a-InGaZnO4 obtained at a quenching rate of 3 K ps⁻¹, In atom (bonded to 5 O; 3.50 Å from the defect) at an O vacancy holding one H (charge +1; as H on metal; the missing O was bonded to 1 In, 1 Ga and 2 Zn; nearest metals Ga at 1.9 Å, Zn at 2.1 Å, Zn at 2.5 Å, In at 2.6 Å and Ga at 3.5 Å) by DFT (r2SCAN) (remark: such values missed their lab check, which had only other elements; a learned potential made the glass) => quadrupole coupling C_Q of ¹¹⁵In 183 MHz, field-gradient asymmetry η 0.26
SiO2(101) (α-cristobalite, single SiOH: 4.9 nm⁻²), Mo atom (in Cl2H2MoNO; bonded to O, N and 2 Cl, and to O of the surface) of the adsorbed product of the step O-MoOCl3* + NH3 → O-MoOCl2(NH2)* + HCl (earlier: MoOCl4 binds at O-H and loses Cl as HCl), coverage 0.61 per nm² by HSE06 ΔSCF on r2SCAN+rVV10 geometries (remark: its lab check passed, but had no case like this; its calibration, in a metal, may not carry over; the product may have lower forms; less sure, as electrons probably drifted into a level that the hole pulls down; functionals disagree widely; less sure for a transition metal in a compound) => core-level Mo 3d5/2 binding energy (from the vacuum level of the adsorbate-free surface, calibrated to one measured line) 239.56 eV
HfO2 in Pca21, #29, defect pair of silicon replacing hafnium and silicon replacing hafnium, charge 0, C1 symmetry, local vibrational mode: the 2nd highest of 2 found about its light atoms, mostly of atoms other than the defect's Si and Si by DFT (r2SCAN) (remark: its lab check passed, but had no case like this; less sure, as it changed much in a smaller cell; may lie within the host's longitudinal optical band) => harmonic wavenumber 798 cm-1, harmonic wavenumber (³⁰Si in place of ²⁸Si at both of the defect's Si) 798 cm-1
clean (0001) facet of Ru, HfCl4 adsorbed on a full inhibitor layer of pyridine (bound by pyridine → pyridine*; 2.5 per nm²), less one molecule per cell,, 1.57 nm² cell by r2SCAN+rVV10 (remark: not checked against measurements) => molecular adsorption energy (negative if bound) -3.23 eV
Si(100)-(2×1), with one Cl on each dimer atom, etch step Cl2(g) → Cl (held as an anion, near the surface but with no covalent bond to it) + Cl (on the site's own Si and its neighbour Ge), with the surface's Si-Ge (the named bond) parted (the first reaction of Cl2 near the Si-Ge dimer bond of (*Ge)2(*GeCl)SiCl; Ge in place of three of the site's Si neighbours), 1.18 nm² cell by RPBE//r2SCAN+rVV10 (remark: r2SCAN+rVV10 missed its lab check on barriers; another bond may react more easily) => activation barrier (from the adsorbed state) 1.09 eV, transition-state energy (relative to the separated reactants) 1.21 eV, reverse barrier 0.35 eV, overall barrier (largest rise from any state to a later one) 1.21 eV
Mo(110) surface with a 1/2 ML (2×1) oxygen overlayer in threefold sites, C atom (in C9H17N2Zr; bonded to H, 2 C and Zr; one of 5 alike) of reacted ZrCp(NMe2)3 (split into C9H17N2Zr (on Mo and O) and C2H6N (on Mo)), coverage 0.89 per nm² by PBEsol ΔSCF on r2SCAN+rVV10 geometries (remark: not checked against measurements; other products may be lower) => core-level C 1s binding-energy shift (relative to C bonded to H, 2 C and Zr in gaseous ZrCp(NMe2)3, after adding the adsorbate-free surface's work function) 0.19 eV